Compound; Space group; Method; Result
triclinic C15H11NO4; P-1, No. 2; r2SCAN+rVV10 shifted to the HSE06 gap; "index of refraction at 40° to the b-axis for a wavelength of 589 nm 1.63; index of refraction at 37° to the a-axis for a wavelength of 589 nm 1.94; refractive index at 589 nm at 11° to the c axis 1.99"
LaNi2B2; C2/c; r2SCAN; stiffness matrix element C46 -15.1 GPa
triclinic C21H14INO2S; P-1, No. 2; r2SCAN+rVV10; "E_hull 280 meV atom⁻¹; E_coh 5.24 eV atom⁻¹; mass per unit volume 1.75 g cm⁻³; energy of formation including the spin-orbit interaction -0.003 eV atom⁻¹"
Sc4Ru2CuZn; R-3m; r2SCAN; "optical reflectivity R at 450 nm 45 %; optical reflectivity R at 550 nm 49 %; optical reflectivity R at 633 nm 44 %; optical reflectivity R at 650 nm 45 %"
monoclinic Mg2MnTe3; Cc, No. 9; r2SCAN+rVV10; "avg. Bader charge (Mg) 1.60 e; avg. Bader charge (Mn) 0.99 e; avg. Bader charge (Te) -1.40 e"
tetragonal Y2AuZn3Ga4; P-4m2, No. 115; r2SCAN; "real part of the dielectric constant at a wavelength of 633 nm -3.1; absorptive part ε_2 of the complex permittivity for 633 nm light 23"
trigonal Ag4ZnIn7; P-3m1, No. 164; r2SCAN; volume 21.6 Å3/atom
monoclinic CaAg2(SeO3)2; C2/m, No. 12; r2SCAN; "electron effective mass m_e* at 21° from the (001) normal 0.43 m0; effective mass of electrons along the crystallographic b axis 1.1 m0; electron effective mass m_e* at 7° to [10−1] 1.2 m0"